Calculated properties

| Compound | Space group | System | Method | Remark | Result |
|---|---|---|---|---|---|
| hexagonal Cr2N | - | - | LDA (VWN) | - | near-Fermi-level density of states (DOS, window half-width ≈ 0.4 eV) 1.048 states/eV per atom |
| WIr8 | I4/mmm | Ag_{Ir} (next to 11 Ir and 1 W), 1-in-24 replacement | vdW-DF2 | - | near-Fermi-level density of states (DOS, window half-width ≈ 0.4 eV) 0.963 states/eV per atom |
| RhCu2Al4 | Cmmm | Cu_{Rh}×, 42-atom host supercell | rev-vdW-DF2 | - | near-Fermi-level density of states (DOS, window half-width ≈ 0.4 eV) 0.223 states/eV per atom |
| Ta2Nb2CrC5 | R-3m | Ti_{Ta}, 1-in-8 replacement | r²SCAN+rVV10 | - | near-Fermi-level density of states (DOS, window half-width ≈ 0.4 eV) 0.290 states/eV per atom; spin polarization near EF 1.87 %; total spin magnetic moment of the cell 8.966 Bohr magnetons; maximum local spin moment 2.263 Bohr magnetons |
| Ti3AuH3 | Pm-3n | W substituting for Ti, 1 in 12 | PBEsol | - | near-Fermi-level density of states (DOS, window half-width ≈ 0.4 eV) 0.583 states/eV per atom |
| HfRh4Ga3 | P4/mmm | - | PBEsol | - | near-Fermi-level density of states (DOS, window half-width ≈ 0.4 eV) 0.359 states/eV per atom |
| Ag4Al3 | R3m | - | r²SCAN-L | doubtful | near-Fermi-level density of states (DOS, window half-width ≈ 0.4 eV) 0.259 states/eV per atom |
| PdSn2 | Fm-3m | Pd_{Sn}×, 24-atom host supercell | LDA | doubtful | near-Fermi-level density of states (DOS, window half-width ≈ 0.4 eV) 0.454 states/eV per atom |
| Ta3Nb2Mo2P7 | P3m1 | - | HSE06 | - | near-Fermi-level density of states (DOS, window half-width ≈ 0.4 eV) 0.273 states/eV per atom |
| cubic BaMoO3 | - | - | WC | - | near-Fermi-level density of states (DOS, window half-width ≈ 0.4 eV) 0.405 states/eV per atom |
| AgAl | Pm-3m | - | LDA | doubtful | near-Fermi-level density of states (DOS, window half-width ≈ 0.4 eV) 0.450 states/eV per atom |
| Hf8Al2C3N3 | P-3m1 | O_{N} (site 2 of 2), 1-in-9 replacement | TM | - | near-Fermi-level density of states (DOS, window half-width ≈ 0.4 eV) 0.276 states/eV per atom |
| Zr4SiC2 | P21/m | - | PBEsol | - | near-Fermi-level density of states (DOS, window half-width ≈ 0.4 eV) 0.494 states/eV per atom |
| CaPd2Au4 | I4/mmm | - | TM | - | near-Fermi-level density of states (DOS, window half-width ≈ 0.4 eV) 0.375 states/eV per atom |
| Sr2Au3AgGa4 | C222 | In_{Au} (5-fold site), 1-in-9 replacement | HSE06 | - | near-Fermi-level density of states (DOS, window half-width ≈ 0.4 eV) 0.369 states/eV per atom |
| La2Pd3InGa4 | C222 | - | LDA | - | near-Fermi-level density of states (DOS, window half-width ≈ 0.4 eV) 0.588 states/eV per atom |